* La₂O₃(0001) [P3̄m1] with a LaB₆(111) [Pm3̄m] overlayer, coincidence cell 2: r²SCAN+rVV10 (remark: this method failed a lab check: work of separation) work of separation 0.925 J/m2
* BaS(100) [Fm3̄m] with an In(110) [I4/mmm] overlayer: r²SCAN+rVV10 (remark: this method failed a lab check: work of separation) work of separation 0.538 J/m2
* Pnma SrHfO3(010) on P-42m AgIn5Se8(001): r²SCAN+rVV10 work of separation 0.633 J/m2, smallest cross-interface atomic separation 2.23 angstrom, interface dipole Δ 0.334 eV
* Fm-3m LiF(100) on R-3m Al4C3(0001): r²SCAN+rVV10 work of separation 0.569 J/m2, smallest cross-interface atomic separation 2.06 angstrom, interface dipole Δ -1.20 eV
* ZnP₂(001) [P4₃2₁2] with a NaCl(100) [Fm3̄m] overlayer: r²SCAN+rVV10 work of separation 0.244 J/m2, smallest cross-interface atomic separation 2.74 angstrom, interface dipole Δ -0.932 eV
* Ge(100) [Fd3̄m] with a Ba₂MgWO₆(100) [Fm3̄m] overlayer: r²SCAN+rVV10 work of separation 1.33 J/m2, smallest cross-interface atomic separation 1.85 angstrom, interface dipole Δ -3.08 eV
* SrHfO₃(010) [Pnma] with a Cr₃C₂(100) [Pnma] overlayer: r²SCAN+rVV10 (remark: this method failed a lab check: work of separation) work of separation 2.26 J/m2
* TeO₂(101) [P4₁2₁2] with a WSe₂(0001) [P6₃/mmc] overlayer: r²SCAN+rVV10 work of separation 0.269 J/m2, smallest cross-interface atomic separation 3.27 angstrom, interface dipole Δ -0.0563 eV
* Cu(111)/C-terminated MoC(0001) interface: r²SCAN+rVV10 work of separation 4.50 J/m2, work of adhesion (lesser of the work of separation and twice the metal surface energy) 3.71 J/m2, Young contact angle θY 0 degrees, interfacial spacing d 1.48 angstrom
* BN(0001) [P6₃/mmc] with a NaBr(100) [Fm3̄m] overlayer, coincidence cell 2: r²SCAN+rVV10 work of separation 0.240 J/m2, smallest cross-interface atomic separation 3.50 angstrom, interface dipole Δ 0.197 eV
* Ta₃N₅(001) [Cmcm] with a TiO₂(101) [I4₁/amd] overlayer, coincidence cell 2: r²SCAN+rVV10 work of separation 1.47 J/m2, smallest cross-interface atomic separation 1.90 angstrom, interface dipole Δ 1.04 eV
* RbTmO₂(101̄4) [R3̄m] with a BaTe(100) [Fm3̄m] overlayer, coincidence cell 2: r²SCAN+rVV10 work of separation 0.413 J/m2, smallest cross-interface atomic separation 2.54 angstrom, interface dipole Δ 1.14 eV
* SnSe(010) [Cmcm] with a CdS(110) [F4̄3m] overlayer, coincidence cell 2: r²SCAN+rVV10 work of separation 0.368 J/m2, smallest cross-interface atomic separation 2.93 angstrom, interface dipole Δ 0.701 eV
* F-43m ScPdSb(110) on Pnma LaScO3(100): r²SCAN+rVV10 work of separation 1.32 J/m2, smallest cross-interface atomic separation 1.93 angstrom, interface dipole Δ 0.990 eV
* Ag(111)/CaWO₄(112) interface: r²SCAN+rVV10 (remark: this method failed a lab check: a work of adhesion's change between two substrates) work of separation 0.530 J/m2, work of adhesion (lesser of the work of separation and twice the metal surface energy) 0.526 J/m2, Young contact angle θY 125 degrees
* BaSrTi₂O₆(100) [I4mm] [perovskite (110)] with a KTaO₃(110) [Pm3̄m] overlayer, coincidence cell 2: r²SCAN+rVV10 work of separation 3.00 J/m2, smallest cross-interface atomic separation 1.99 angstrom, interface dipole Δ 0.276 eV
* MoTe₂(0001) [P6₃/mmc] with a CaO₂H₂(0001) [P3̄m1] overlayer: r²SCAN+rVV10 work of separation 0.280 J/m2, smallest cross-interface atomic separation 3.06 angstrom, interface dipole Δ -0.521 eV
* Pm-3m BaNbO3(100) on I-4 Ni3P(110): r²SCAN+rVV10 work of separation 1.89 J/m2, smallest cross-interface atomic separation 1.98 angstrom, contact potential difference -2.56 eV
* SrF₂(111) [Fm3̄m] with a DyH₂(111) [Fm3̄m] overlayer: r²SCAN+rVV10 (remark: this method failed a lab check: work of separation) work of separation 0.424 J/m2
* TiO₂(110) [P4₂/mnm] with a MoO₃(100) [Pnma] overlayer: r²SCAN+rVV10 work of separation 0.204 J/m2, smallest cross-interface atomic separation 2.59 angstrom, interface dipole Δ 0.0337 eV
* CdSnAs₂(100) [I4̄2d] with a NaBr(100) [Fm3̄m] overlayer: r²SCAN+rVV10 work of separation 0.200 J/m2, smallest cross-interface atomic separation 2.90 angstrom, interface dipole Δ -0.128 eV
* SiC₂N₄(110) [Pn3̄m] with a Co₂MnSi(110) [Fm3̄m] overlayer: r²SCAN+rVV10 (remark: this method failed a lab check: work of separation) work of separation 0.416 J/m2
* La₂O₂Te(102) [I4/mmm] with a MgTe(112̄0) [P6₃mc] overlayer, coincidence cell 2: r²SCAN+rVV10 work of separation 0.567 J/m2, smallest cross-interface atomic separation 1.94 angstrom, interface dipole Δ 1.75 eV
* CuAl₂(101) [I4/mcm] with a Pd(111) [Fm3̄m] overlayer, coincidence cell 2: r²SCAN+rVV10 work of separation 4.28 J/m2, smallest cross-interface atomic separation 2.33 angstrom, contact potential difference 0.647 eV